Formula	Space group	System	Method	Remark	Result
Ta(NMe2)5 adsorbed on α-quartz SiO2(0001) with 9.7 geminal silanols per nm²	-	0.70 intact molecules per nm²	r2SCAN+rVV10	-	sum of the net atomic Bader charges over the adsorbate 0.03 e; adsorption-induced vacuum level shift -0.24 eV
orthorhombic TiSi$_{2}$	Fddd	interstitial helium, most stable position, referenced to gas-phase He	RPBE on rescaled r2SCAN geometries	not checked against measurements	solution energy without ZPE correction 4.04 eV; heat of solution with the ZPE correction calculated in r2SCAN 4.15 eV